Calculated properties

CdK2SiTe4 (I-42m) was studied in DFT-PBEsol, where its C33 equals 52.54 GPa, its C44 equals 7.96 GPa, its Poisson's ratio νH in the Hill approximation equals 0.277, its longitudinal sound speed in the polycrystalline material equals 2.652 km/s, its vt (polycrystal) equals 1.473 km/s and its θD from the mean sound velocity equals 154.0 K.
Within DFT-HSE06, Al3ZnY3Si2 (P-62m) is found to have a C33 of 159.9 GPa, a C44 of 78.84 GPa, a Poisson's ratio νH in the Hill approximation of 0.224, a longitudinal sound speed in the polycrystalline material of 6.145 km/s, a vt (polycrystal) of 3.666 km/s and a θD from the mean sound velocity of 448.3 K.
W3NbSe7Te (P3m1) was studied in rVV10, where its C33 equals 57.90 GPa, its C44 equals 13.21 GPa and its Poisson's ratio νH in the Hill approximation equals 0.245.
CuCdLa2Si2 (P-6m2) was studied in DFT-PBEsol, where its C33 equals 81.72 GPa, its C44 equals 41.56 GPa, its polarization-averaged intraband plasma energy equals 2.543 eV, its in-plane Drude plasma frequency equals 2.736 eV, its ρ0λ averaged over transport directions equals 18.80 10⁻¹⁶ Ω m² and its ab-plane ρ × λ equals 17.84 10⁻¹⁶ Ω m².
GaSbNP (P3m1) was studied in DFT (LDA), where its C33 equals 114.4 GPa, its C44 equals 15.90 GPa, its Poisson's ratio νH in the Hill approximation equals 0.338, its longitudinal sound speed in the polycrystalline material equals 4.370 km/s, its vt (polycrystal) equals 2.163 km/s and its θD from the mean sound velocity equals 273.3 K.
Within DFT-PBEsol, AuPdSr2N (P4/mmm) is found to have a C33 of 209.4 GPa, a C44 of 25.45 GPa, an in-plane Drude plasma frequency of 1.705 eV, a ρ0λ averaged over transport directions of 41.76 10⁻¹⁶ Ω m², an ab-plane ρ × λ of 71.63 10⁻¹⁶ Ω m² and a Poisson's ratio νH in the Hill approximation of 0.279.
NaAgTiF6 (P312) was studied in DFT-HSE06, where its C33 equals 32.68 GPa, its C44 equals 6.19 GPa, its Poisson's ratio νH in the Hill approximation equals 0.352, its longitudinal sound speed in the polycrystalline material equals 3.245 km/s, its vt (polycrystal) equals 1.550 km/s and its θD from the mean sound velocity equals 209.0 K.
RbScCdBr6 (P312) was studied in DFT-PBEsol, where its C33 equals 11.86 GPa, its C44 equals 5.39 GPa, its Poisson's ratio νH in the Hill approximation equals 0.331, its longitudinal sound speed in the polycrystalline material equals 2.324 km/s, its vt (polycrystal) equals 1.167 km/s and its θD from the mean sound velocity equals 118.6 K.
SnNi6V (P4/mmm) was studied in DFT-PBEsol, where its C33 equals 291.1 GPa, its C44 equals 112.0 GPa, its Poisson's ratio νH in the Hill approximation equals 0.304, its longitudinal sound speed in the polycrystalline material equals 6.016 km/s, its vt (polycrystal) equals 3.191 km/s and its θD from the mean sound velocity equals 468.9 K.
BaCa3Zn2 (P4mm) was studied in BLYP, where its C33 equals 38.37 GPa, its C44 equals 15.21 GPa, its Poisson's ratio νH in the Hill approximation equals 0.278, its longitudinal sound speed in the polycrystalline material equals 3.768 km/s, its vt (polycrystal) equals 2.091 km/s and its θD from the mean sound velocity equals 216.3 K.
W5Ta3 (I-4m2) was studied in DFT-PBEsol, where its C33 equals 448.7 GPa, its C44 equals 107.2 GPa, its Poisson's ratio νH in the Hill approximation equals 0.317, its longitudinal sound speed in the polycrystalline material equals 4.823 km/s, its vt (polycrystal) equals 2.494 km/s and its θD from the mean sound velocity equals 328.1 K.
ScYAs2 (R-3m) was studied in DFT-r2SCAN, where its C33 equals 147.9 GPa, its C44 equals 68.98 GPa, its Poisson's ratio νH in the Hill approximation equals 0.225, its longitudinal sound speed in the polycrystalline material equals 5.598 km/s, its vt (polycrystal) equals 3.334 km/s and its θD from the mean sound velocity equals 388.5 K.
Within DFT-r2SCAN, ZrY2As3 (I4/mmm) is found to have a C33 of 229.2 GPa, a C44 of 48.14 GPa, a Poisson's ratio νH in the Hill approximation of 0.225, a longitudinal sound speed in the polycrystalline material of 5.499 km/s, a vt (polycrystal) of 3.276 km/s and a θD from the mean sound velocity of 379.6 K.
Nb4W3Mo2 (P-3m1) was studied in DFT-PBEsol, where its C33 equals 353.1 GPa, its C44 equals 117.3 GPa, its Poisson's ratio νH in the Hill approximation equals 0.323, its longitudinal sound speed in the polycrystalline material equals 5.495 km/s, its vt (polycrystal) equals 2.809 km/s and its θD from the mean sound velocity equals 369.3 K.
GaPt2Hf (P63/mmc) was studied in DFT-PBEsol, where its C33 equals 343.4 GPa, its C44 equals 60.35 GPa, its Poisson's ratio νH in the Hill approximation equals 0.341, its longitudinal sound speed in the polycrystalline material equals 4.353 km/s, its vt (polycrystal) equals 2.140 km/s and its θD from the mean sound velocity equals 279.5 K.
AuCa2O2Br (R-3m) was studied in DFT (LDA), where its C33 equals 126.0 GPa, its C44 equals 21.42 GPa, its Poisson's ratio νH in the Hill approximation equals 0.339, its longitudinal sound speed in the polycrystalline material equals 4.290 km/s, its vt (polycrystal) equals 2.116 km/s and its θD from the mean sound velocity equals 266.5 K.
Ga2PtCuTi2 (P-6m2) was studied in DFT-PBEsol, where its C33 equals 212.5 GPa, its C44 equals 53.45 GPa, its polarization-averaged intraband plasma energy equals 4.523 eV, its in-plane Drude plasma frequency equals 2.924 eV, its unscreened plasma frequency along c equals 6.654 eV and its ρ0λ averaged over transport directions equals 9.322 10⁻¹⁶ Ω m².
PbZrY (P4/nmm) was studied in DFT-PBEsol, where its C33 equals 154.7 GPa, its C44 equals 34.24 GPa, its Poisson's ratio νH in the Hill approximation equals 0.311, its longitudinal sound speed in the polycrystalline material equals 3.819 km/s, its vt (polycrystal) equals 2.001 km/s and its θD from the mean sound velocity equals 225.1 K.
Within DFT-PBEsol, Ni4SiAs3 (P-6m2) is found to have a C33 of 253.5 GPa, a C44 of 82.66 GPa, a Poisson's ratio νH in the Hill approximation of 0.342, a longitudinal sound speed in the polycrystalline material of 5.639 km/s, a vt (polycrystal) of 2.760 km/s and a θD from the mean sound velocity of 388.1 K.
Within DFT-PBEsol, Sr2Au3Pb (R-3m) is found to have a C33 of 99.33 GPa, a C44 of 23.41 GPa, a Poisson's ratio νH in the Hill approximation of 0.343, a longitudinal sound speed in the polycrystalline material of 2.967 km/s, a vt (polycrystal) of 1.451 km/s and a θD from the mean sound velocity of 167.9 K.
Al2GaCo3 (P4/mmm) was studied in DFT-HSE06, where its C33 equals 362.5 GPa, its C44 equals 150.2 GPa, its Poisson's ratio νH in the Hill approximation equals 0.228, its longitudinal sound speed in the polycrystalline material equals 7.224 km/s, its vt (polycrystal) equals 4.290 km/s and its θD from the mean sound velocity equals 632.2 K.
Within DFT-PBEsol, VZrTaN3 (P-6) is found to have a C33 of 606.9 GPa, a C44 of 139.0 GPa, a polarization-averaged intraband plasma energy of 3.193 eV, an in-plane Drude plasma frequency of 2.943 eV, an unscreened plasma frequency along c of 3.642 eV and a ρ0λ averaged over transport directions of 19.13 10⁻¹⁶ Ω m².
Within vdW-DF-cx, MgInAlO4 (R3m) is found to have a C33 of 254.8 GPa, a C44 of 59.20 GPa, a Poisson's ratio νH in the Hill approximation of 0.327, a longitudinal sound speed in the polycrystalline material of 7.036 km/s, a vt (polycrystal) of 3.564 km/s and a θD from the mean sound velocity of 527.0 K.
Ti3N (P6322) was studied in DFT-PBEsol, where its C33 equals 317.9 GPa, its C44 equals 75.95 GPa, its Poisson's ratio νH in the Hill approximation equals 0.305, its longitudinal sound speed in the polycrystalline material equals 7.465 km/s, its vt (polycrystal) equals 3.956 km/s and its θD from the mean sound velocity equals 553.4 K.